DFT results

Compound	Space group	Case	experimental value	Theory	Result
CrNbCN	#123	biaxially strained by +0.8% in the (001) plane	-	GGA-PBEsol	volume per atom 10.0 Å³ per atom
titanium vanadium tin sulfide TiVSn2S8	#10	biaxially strained by -1% in the (001) plane	-	rev-vdW-DF2	volume per atom 20.2 Å³ per atom
Xe (xenon)	#229	under 4 GPa	Xe (solid, Fm-3m) at ambient pressure: band gap 9.33 eV	rVV10	calculated minimum vertical band gap 6.109 eV
hafnium vanadium fluoride HfVF6	#225	-	-	PBEsol+DMFT	largest paramagnetic-state d-shell local moment at long times 2.956 μB; max. d-shell μ_inst 2.983 μB
intermetallic FeIr2Ga	#225	under 6 GPa	-	LAK	magnetic moment per atom 1.22 μB per atom
S (sulfur)	#166	-	S (native sulfur, Fddd): band gap 2.6 eV (approximate)	rVV10	calculated bandgap energy 0.00 eV
strontium gold arsenide SrAuAs	#187	under 2 GPa	-	r²SCAN	lattice parameter a 4.451 Å; unit cell dimension c 12.64 Å; ρ 8.262 g/cc; mean NN distance 2.812 Å; min. Sr–1NN distance 3.293 Å; maximum distance from Sr to its first-shell neighbors 3.360 Å
PtPd2Te3Se3	#146	-	-	rev-vdW-DF2	calculated bandgap energy 0.00 eV
In3GaP3Bi	Cm	-	-	r²SCAN	mean distance between the bismuth site and the 4 closest atoms 2.811 Å
MnNi6Cu	P4/mmm	-	-	r²SCAN	compression modulus 196 GPa
Ge3S5Se	#146	-	-	HSE	calculated minimum vertical band gap 1.515 eV
Na2GeN2	#12	-	-	HSE	effective mass of electrons 0.33 m0